r2SCAN predicts that BiGaO3 (Pnma) has a unit cell dimension a of 5.574 angstrom, a b of 7.742 angstrom and a lattice parameter c of 5.408 angstrom. PBEsol predicts that the (11-20) surface of Pt2AgB (R3m) (6.0 Å film) (remark: doubtful) has a DOS within ~0.2 eV of EF of 0.300 states/eV per atom. In the lab, Si3N4 (amorphous) shows a band gap of 5.0 eV (approximate value). HSE06 gives β-Si3N4 a calculated widest band gap in the vicinity of the Fermi level of 5.798 eV and a calculated highest occupied to lowest unoccupied eigenvalue gap of 5.798 eV. PBEsol predicts that an As_S center in Be2STe (I-42d) (1 out of 8) (remark: doubtful) has a net spin magnetisation per cell of 0.256 Bohr magnetons and a largest single-site spin moment (m_max) of 0.061 Bohr magnetons. PBEsol predicts that Y2TaNbN4O2 (C2) has a cell volume per atom of 12.2 A^3/atom. HSE06 gives Hf substituting for Ta (site 1 of 3) in Ta2S3 (P6322) (1 in 24) (remark: doubtful: it includes the strain energy of another functional's geometry) a substitution energy E_sub of -1.04 eV. PBEsol predicts that the (100) surface of TmCo2Ge2 (I4/mmm) (3.9 Å slab) has a surface energy γ of 1.76 J m-2. MACE-MPA-0 (machine-learned potential) gives a Li_Cu center in AgCuIn4 (Fmmm) (1 out of 4) a substitution energy E_sub of -0.53 eV. HISS gives the (110) surface of Tl2Pb2Se3 (C2/m) (8.2 Å slab) an IP of 5.13 eV. r2SCAN predicts that a neutral V_Ir center in IrNi5 (Amm2) (36-site supercell, μ_Ni at the Ni-rich limit) has an E_form of 1.56 eV. HSEsol gives the (010) surface of double perovskite Ca2NiWO6 (11.0 Å slab) an EA of 3.21 eV. PBEsol gives a film with its surfaces parallel to the (11-20) planes of GdB2 (thickness ≈ 8 Å, Y substituted for the outermost Gd) an average distance from each atom to its closest neighbor of 2.035 angstrom, a thickness t measured between outermost atomic centres of 6.751 angstrom and a substituent–host nearest-neighbor distance in the film of 2.748 angstrom. r2SCAN gives a film with its surfaces parallel to the (111) planes of Ti3Te (thickness: approx. 7 Å) a DOS within ~0.2 eV of EF of 1.387 states/eV per atom. HSE06 gives Mg substituting for In (site 1 of 2) in In3AlAs4 (Amm2) (1 in 12) (remark: doubtful: it includes the strain energy of another functional's geometry) a substitution energy E_sub of 0.40 eV. PBEsol predicts that V3BC (Cmcm) has a longitudinal acoustic velocity (polycrystalline average) of 9.212 km s⁻¹, a transverse acoustic velocity vT in polycrystalline form of 5.376 km s⁻¹ and a θD from elastic constants of 827.2 K. PBEsol predicts that AgPd2AuO4 (P2/m) has a DOS within ~0.4 eV of EF of 0.278 states/eV per atom. HSE06 predicts that a Ge_Te center in cinnabar HgTe (Ge doping level: 8.33%) has a calculated highest occupied to lowest unoccupied eigenvalue gap of 0.884 eV. LDA predicts that K2SCl4Br2 (I4/m) has a mh* (harmonic average over directions) of 1.681 m_0. TASK predicts that a freestanding sheet of WReSe3S has a DOS within ~0.4 eV of EF of 0.387 states/eV per atom. HSE06 gives an In_Cd center (next to 2 S and 2 Se) in Cd4S3Se (P-4m2) (1 out of 16) a substitution energy E_sub of 1.08 eV. v2-sregTM gives RhCo3Ir5 (Imm2) a DOS within ~0.4 eV of EF of 1.217 states/eV per atom, an electron spin polarization in an energy window around EF of 5.63 % and a largest single-site spin moment (m_max) of 1.326 Bohr magnetons. rVV10 gives an Ir_Sn center in CdI2-type SnSe2 (1 out of 9) a substitution energy E_sub of -0.27 eV. LDA predicts that the (11-20) surface of SrLaCu2Sb2 (P-3m1) (6.6 Å slab) has a DOS within ~0.2 eV of EF of 0.524 states/eV per atom. r2SCAN+rVV10 predicts that Mn substituting for V in Ti2VMoC4 (R3m) (1 in 4) (remark: doubtful) has a net spin magnetisation per cell of 3.217 Bohr magnetons. HSE12 predicts that SrRhAs (P6_3/mmc) has a DOS within ~0.4 eV of EF of 0.658 states/eV per atom. HSE12s predicts that a Pb_Zr center in CdI2-type ZrTe2 (Pb doping level: 5.56%) has a DOS within ~0.4 eV of EF of 0.203 states/eV per atom. PBEsol predicts that Ta4SnC2As (P-6m2) has a ΔHf of -0.56 eV atom⁻¹. r2SCAN predicts that the (11-20) surface of Ti3InS6 (R-3) (8.7 Å film) has a surface energy γ of 0.41 J m-2. HSE06 gives the (100) surface of BaCaZnBi2 (Cmc21) (9.5 Å film) an EA of 2.99 eV. HSE06 gives a Co_Rh center in AgRhF4 (P2_1/c) (1 out of 4) (remark: doubtful) a calculated widest band gap in the vicinity of the Fermi level of 1.787 eV. HSE06 predicts that TiFePt2 (I4/mmm) (remark: doubtful: it includes the strain energy of another functional's geometry) has a ΔHf of -0.92 eV atom⁻¹. r2SCAN gives CoCr2Te4 (C2/m) a total magnetic moment per atom of 1.07 μB per atom.